DFT-r2SCAN predicts that MnZn2Al in P4/mmm has a unscreened plasma energy of free electrons of 6.62 eV, a least unscreened plasma energy over polarisations of 6.31 eV, a lowest plasmon of 15.17 eV, a plasmonic quality −ε1/ε2 at 633 nm of 0.19, a sunlight absorbed by an opaque piece of 38 % and a daylight through a 10 nm film of 24 %.
DFT-r2SCAN predicts that Zn$_{10}$Au$_6$Pt in P-31m has a unscreened plasma energy of free electrons of 5.93 eV, a least unscreened plasma energy over polarisations of 5.46 eV, a plasmonic quality −ε1/ε2 at 633 nm of 1.0, a sunlight absorbed by an opaque piece of 23 %, a daylight through a 10 nm film of 22 % and a width of hyperbolic range of 0.00 eV.
r2SCAN+rVV10 gives ZnBaAs$_2$ in Cmcm a unscreened plasma energy of free electrons of 4.85 eV, a least unscreened plasma energy over polarisations of 0.83 eV, a lowest plasmon of 12.03 eV, a sunlight absorbed by an opaque piece of 51 %, a daylight through a 10 nm film of 44 % and a width of hyperbolic range of 1.33 eV.
DFT-r2SCAN gives EuSn in Cmcm a unscreened plasma energy of free electrons of 2.43 eV, a least unscreened plasma energy over polarisations of 1.83 eV, a lowest plasmon of 11.86 eV, a sunlight absorbed by an opaque piece of 60 %, a daylight through a 10 nm film of 31 % and a width of hyperbolic range of 0.00 eV.
DFT-r2SCAN predicts that La2Pt4SnSb3 in P-4m2 has a unscreened plasma energy of free electrons of 4.05 eV, a least unscreened plasma energy over polarisations of 3.05 eV, a lowest plasmon of 13.45 eV, a sunlight absorbed by an opaque piece of 47 %, a daylight through a 10 nm film of 27 % and a width of hyperbolic range of 0.00 eV.
DFT-r2SCAN predicts that GaRh$_2$LaSi in I4mm has a unscreened plasma energy of free electrons of 4.36 eV, a least unscreened plasma energy over polarisations of 3.42 eV, a lowest plasmon of 14.28 eV, a sunlight absorbed by an opaque piece of 45 %, a daylight through a 10 nm film of 31 % and a width of hyperbolic range of 0.00 eV.
r2SCAN+rVV10 gives HgBiAs in R3m a unscreened plasma energy of free electrons of 2.68 eV, a lowest plasmon of 12.26 eV, an interband onset of 0.38 eV, a sunlight absorbed by an opaque piece of 50 %, a daylight through a 10 nm film of 14 % and a width of hyperbolic range of 0.00 eV.
DFT-r2SCAN gives HfPt9In2 in P4/mmm a unscreened plasma energy of free electrons of 3.63 eV, a least unscreened plasma energy over polarisations of 3.45 eV, a lowest plasmon of 23.17 eV, a sunlight absorbed by an opaque piece of 41 %, a daylight through a 10 nm film of 11 % and a width of hyperbolic range of 0.00 eV.
DFT-r2SCAN gives GaRh$_6$Mo in P4/mmm a unscreened plasma energy of free electrons of 4.80 eV, a least unscreened plasma energy over polarisations of 3.87 eV, a lowest plasmon of 22.02 eV, a plasmonic quality −ε1/ε2 at 633 nm of 0.02, a sunlight absorbed by an opaque piece of 30 % and a daylight through a 10 nm film of 7 %.
DFT-r2SCAN predicts that Sn$_4$Pt$_4$Ba$_3$ in Immm has a unscreened plasma energy of free electrons of 3.22 eV, a least unscreened plasma energy over polarisations of 1.89 eV, a lowest plasmon of 11.26 eV, a plasmonic quality −ε1/ε2 at 633 nm of 0.55, a sunlight absorbed by an opaque piece of 45 % and a daylight through a 10 nm film of 44 %.
DFT-r2SCAN gives Zn$_4$AuCa in Cmcm a unscreened plasma energy of free electrons of 5.65 eV, a least unscreened plasma energy over polarisations of 5.40 eV, a lowest plasmon of 11.02 eV, a plasmonic quality −ε1/ε2 at 633 nm of 1.6, a sunlight absorbed by an opaque piece of 19 % and a daylight through a 10 nm film of 27 %.
DFT-r2SCAN gives AuCr$_4$V$_5$ in P4/mmm a unscreened plasma energy of free electrons of 3.75 eV, a least unscreened plasma energy over polarisations of 3.11 eV, a lowest plasmon of 10.86 eV, a sunlight absorbed by an opaque piece of 42 %, a daylight through a 10 nm film of 15 % and a width of hyperbolic range of 0.00 eV.